Calculated properties

| Crystal | Symmetry | System | Method | Remark | Result |
|---|---|---|---|---|---|
| rutile SnO2 | - | Al_{Sn}–Sb_{Sn} pair, charge +1, spin 1/2, about C1 symmetry, nucleus: Al with 6 O at 1.85 to 2.12 Å, part of the defect, 2.12 Å from the atom with the most spin | PBEsol on HSE06 geometries | - | ²⁷Al quadrupolar coupling constant -3.00 MHz; net unpaired spin inside the atomic Voronoi polyhedron -0.006 electrons |
| α-Al2O3 | R-3c | Ca on Al's site next to Hf on Al's site, charge +1, spin 1/2, about C1 symmetry, nucleus: Ca with 6 O at 2.06 to 2.41 Å, part of the defect, 4.07 Å from the atom with the most spin | r²SCAN on HSE06 geometries | - | ⁴³Ca quadrupolar coupling constant CQ -5.81 MHz; net unpaired spin inside the atomic Voronoi polyhedron 0.016 electrons |
| Ge(111), with one H on each top Ge atom | - | etch step (*Ge)GeCl3 → *GeCl + GeCl2(g) (GeCl2 leaving; once the site has reacted with 2 HCl), 1.25 nm² cell | transition-state theory on HSE06-D3(BJ)//r²SCAN+rVV10 with a ωB97M-V cluster correction | r2SCAN+rVV10 missed its lab check on barriers | log₁₀ k at 25 °C (barrier crossing, k in s⁻¹) -2.3; log₁₀ k at 250 °C (barrier crossing, k in s⁻¹) 4.4; log₁₀ k at 600 °C (barrier crossing, k in s⁻¹) 8.1 |
| inward hopping of B at the Mo (111) facet | - | 1.9 B atoms/nm², from its most stable site up to 2.15 Å deep to that 2.15 to 4.3 Å deep | rev-vdW-DF2 | not checked against measurements; a host atom moved far off its site | Ea (overall, without ZPE) 2.14 eV; ZPE correction to the activation energy 0.01 eV; pre-exponential factor k0 of the rate coefficient at 300 °C 3e+12 s⁻¹ |
| adsorbate-free amorphous InGaZnO4 | - | one impact of a neutral 25 eV Ar atom, incident along the normal, aimed at a point 0.1 Å from the middle of the widest gap between the top atoms, on a line that passes 1.13 Å from O 1.8 Å below the top and 1.83 Å from Zn 2.4 Å below the top, slab at 0 K | r²SCAN molecular dynamics | the total energy wasn't well conserved; one trajectory, not a mean; a learned potential made the glass | final KE of the retained atoms (t = 474 fs) 6.06 eV; ΔE_pot at end of run (474 fs) 8.94 eV; dissipated energy E_diss from damping that mimics the surrounding solid (end of run, 474 fs) 7.78 eV |
| SiHCl3(ads) → SiHCl2(ads) + Cl(ads) on Si-terminated tetragonal WSi2(112), CO-precovered at 9.6 nm⁻² | - | 1.24 nm² cell | harmonic transition-state theory on optB88-vdW//rev-vdW-DF2 | the same calculation in rev-vdW-DF2 missed its lab check on clean surfaces' barriers; the layer has a lower arrangement that the search missed; the surface itself rearranges; counts from the reactant's rearranged layer; the top may be too high, as its layer is in a higher form than the reactant's; the search may have missed a lower arrangement of the layer; may include a further rebuilding of the surface; the layer is metastable | log10 of the reactive uptake coefficient at 300 °C, excluding site blocking by the layer -8.5 |
| amorphous SiO2 (OH/Si = 1/6, modeled as Si36O75H6) | - | reaction Si-OH + H2S → Si-SH + H2O of one molecule with one Si-OH bond, at one 1.61 Å bond picked as typical, with the attacked Si bonded to 4 O, and the leaving O to 1 H and 1 Si at an angle of 120° to the bond, at the transition state | r²SCAN+rVV10 | the glass is a bond-switching model | imaginary normal-mode frequency with the remainder of the glass matrix immobilized 914 cm^-1; internuclear distance r between the attacked silicon and the leaving oxygen 1.88 angstrom; interatomic distance from the attacked Si center to the S of the reacting molecule 2.34 angstrom; S–H distance (S from the molecule, H the transferred atom) 1.52 angstrom; r(leaving O···transferred H) 1.35 angstrom |
| MoO2Cl2 adsorbed on fluorinated wurtzite ZnO(0001), with 5.6 bridging F per nm² | - | coverage 0.92 per nm², intact | RPBE-D3//r²SCAN+rVV10 | not checked against measurements; the slab has an unscreened polarization field; a bond of the surface opens | adsorption energy E_ads (negative = exothermic) -1.77 eV |
| 4H-SiC | P63mc | N on C's site next to Ti on Si's site, 4H polytype, charge 0, spin 1/2, on the hexagonal site of C and the quasi-cubic site of Si, about Cs symmetry, nucleus: Si with 4 C at 1.85 to 1.91 Å, 3.22 Å from the atom with the most spin | HSE06 | - | net unpaired spin inside the atomic Voronoi polyhedron 0.012 electrons; s-orbital spin population in the atom's PAW sphere 0.004 electrons; site-projected net spin of p character (PAW sphere) 0.004 electrons; Nd↑ − Nd↓ in the atom's PAW sphere 0.001 electrons |
| ordered Ga0.25Al0.75P | P-43m, No. 215 | Ru_{Ga}, an ordered alloy, in the growth that favours it most, with chemical potentials relative to the elements of -0.7 eV for Ru and -0.37 eV for Ga | r²SCAN with HSE06 band edges | the defect may not keep this charge in a larger cell; an unsure finite-size correction; not checked against measurements | formation energy E_f of the defect with charge -3 for a Fermi level at the top of the valence band 9.96 eV |
| WO3 | P21/c, No. 14 | Bi_{W} | r²SCAN | - | nearest-neighbour distance dNN of Bi (neighbour: O), charge +3 2.04 angstrom; Bi dopant offset from the lattice site at q = +3 0.43 angstrom; nearest-neighbour distance dNN of Bi (neighbour: O), charge -1 2.02 angstrom; Bi dopant offset from the lattice site at q = -1 0.05 angstrom; nearest-neighbour distance dNN of Bi (neighbour: O), charge -3 2.17 angstrom; Bi dopant offset from the lattice site at q = -3 0.07 angstrom |
| saddle point for acidic hydrolysis of the Hf-O bond in Hf(OH)3-OHf(OH)3, a cluster model of HfO2, by H3O⁺ in water | - | 6 further explicit waters, etchant at 1 mol/L, hydrolysis; at this point: Hf-O breaks | ωB97M-V/SMD//B3LYP-D4 | - | bond order (Wiberg) of the Hf–O linkage to the departing fragment 0.09; charge of the central Hf in Knizia's intrinsic atomic orbital scheme 1.75 e; intrinsic atomic orbital (IAO) charge of the departing oxygen -0.83 e |
| Pt | Fm-3m, No. 225 | Ge_Pt at the 60° 1/2⟨110⟩ dislocation, Burgers vector 1/2⟨110⟩, line along ⟨110⟩, glide plane (111), one defect per 8.3 Å of line | GGA-PBEsol | - | bulk value of the shortest Ge bond length 2.74 angstrom; net charge on the germanium atom from Löwdin population analysis, in the bulk -0.36 e |
| PF3 adsorbed on Si-terminated IrSi(011) (axes b < a < c) precovered with 10.2 P per nm² | - | 1.57 nm² cell | rev-vdW-DF2 | this method missed its lab check on clean surfaces; the surface itself rearranges; the layer rearranges into a higher form than its reference, and a lower one may exist | E_ads (negative if bound) -0.52 eV; adsorption energy relative to that on the clean surface (positive = destabilized) 0.78 eV |
| Mn substituting for Al at the Σ9 (221)[1-10] symmetric tilt grain boundary in CsCl-type RuAl | - | 1.25 solute atoms per nm² | RPBE | not checked against measurements; the solute's site lies off the boundary plane | ΔE_seg, most stable site, referenced to the like site in bulk RuAl (negative for binding) 0.02 eV |
| SiH3Cl* dissociation to SiH3* and Cl* on the Ni/Si-terminated NiSi(111) surface at a preadsorbed CO coverage of 8.6 nm⁻² | - | 1.16 nm² cell | r²SCAN+rVV10//rev-vdW-DF2 | the same calculation in rev-vdW-DF2 missed its lab check on clean surfaces' barriers; the barrier may be too high, as the path starts above the reactants' lowest state; the surface itself rearranges; the layer rearranges into a higher form than its reference, and a lower one may exist; the clean surface was searched harder than the layer | transition-state energy relative to that on the clean surface, both referenced to the gas phase 1.81 eV |
| Mn_Al at the 180° (11-20) domain wall in wurtzite AlN | - | the armchair inversion boundary, charge -1, one defect per 107 Å² of wall, wall moving held flat | PBEsol on r²SCAN+rVV10 geometries | not checked against measurements; uncorrected for its images' field, which can attract the wall | Ea for the wall step through the defect, easier direction 1.783 eV; ΔE‡ of the domain-wall step through the defect, harder direction 1.783 eV; Ea for domain-wall motion past the defect (overall, easy direction) 1.951 eV; Ea for domain-wall motion past the defect (overall, hard direction) 1.951 eV |
| the reaction IrO(MeCp)* → Ir(MeCp)* + O* on Ir(100) | - | - | rev-vdW-DF2 | - | transition-state Ir–O bond length for the bond being broken 2.26 angstrom; magnitude of the TS imaginary frequency with the slab atoms held fixed 198 cm^-1; net charge on the adsorbate at the saddle point (Bader partitioning) -0.81 e; zero-point energy correction to the forward activation energy -0.05 eV |
| (001)-oriented polar orthorhombic HfO2 (space group Pca2_1) between short-circuited titanium-terminated TiN(111) electrodes | - | 8 cation planes thick, rock-salt TiN strained to fit the film, abrupt single-domain model, polarization counted from cubic fluorite, with 1/2 O added and 1/2 H added for each outermost cation at its top interface, at the top electrode | spin-polarized r²SCAN+rVV10 on geometries relaxed without spin | the same calculation in r2SCAN+rVV10 missed its lab check; includes any change in the interface's bonding | change in electron Schottky barrier height on polarization reversal (P away from minus toward the electrode) -0.01 eV |
| hydroxylated monoclinic ZrO2(001), with 7.5 bridging OH per nm², after replacing 0.9 OH per nm² by Br | - | 1.07 nm² cell | rev-vdW-DF2//r²SCAN+rVV10 | - | modification-induced vacuum level shift, measured against the potential deep inside the slab 0.37 eV |
| otherwise H-covered Si(110) | - | reaction C2H2(g) → C2H2* (addition to dangling bonds; one C atom bonds to each site) at two top atoms that face each other across a trough (bare Si and bare Si), 1.25 nm² cell | transition-state theory on r²SCAN+rVV10 | this method missed its lab check on barriers | lg(r/s⁻¹) per free surface site, gas → TS, 1 Torr, 400 °C 4.6; lg(r/s⁻¹) per free surface site, gas → TS, 1 Torr, 600 °C 4.6; lg(r/s⁻¹) per free surface site, gas → TS, 1 Torr, 800 °C 4.6; lg(r/s⁻¹) per free surface site, gas → TS, 1 Torr, 1000 °C 4.6 |
| GaN | - | Mg_{Ga}–Va_{Ga} pair, net spin 2 μB at charge -2 and 1 μB at charge -3 | DD-r²SCAN | the pair isn't bound at some charges; such values missed their lab check | vertical emission energy for recombination of a conduction band electron with the defect in charge state -2 0.53 eV; vertical photoionisation energy for electron release from charge state -3 1.82 eV; Eem for hole capture at q = -3 (vertical, if radiative) 1.87 eV; vertical excitation energy from the VBM to the defect level, initial charge state -2 3.16 eV |
| 2H-WSe2 (P63/mmc) with a substitutional Mn_W density of 6.7×10²⁰ cm⁻³ (4.17% of the W sublattice) | - | bulk layered crystal, periodic array of neutral dopants, at the undoped r2SCAN+rVV10 lattice, site symmetry mm2, no spin-orbit coupling | r²SCAN on r²SCAN+rVV10 geometries | not checked against measurements; another form is close in energy, and other methods may prefer it; the valence band edge is ill-defined | computed second-lowest majority-spin in-gap impurity band, mean energy above the VBM 0.80 eV; computed lowest energy of the second-lowest majority-spin impurity band in the forbidden gap, measured from the valence-band maximum 0.58 eV; computed top of the second-lowest majority-spin impurity band in the gap above the valence band edge 1.03 eV; occupancy of the second-lowest majority-spin band of impurity states in the forbidden gap 0.0 %; Mn-projected weight of the second-lowest majority-spin impurity band within the bandgap 29 %; projected weight on the manganese dopant's neighbours of the second-lowest majority-spin impurity band in the band gap 28 % |
| a-InGaZnO (In:Ga:Zn = 3:2:1) | - | Ga atom (bonded to 5 O at 1.86 to 2.30 Å), defect-free, quenched sample 3 | HSE06 on r²SCAN geometries | such values missed their lab check; a learned potential made the glass | ⁷¹Ga C_Q 12.6 MHz |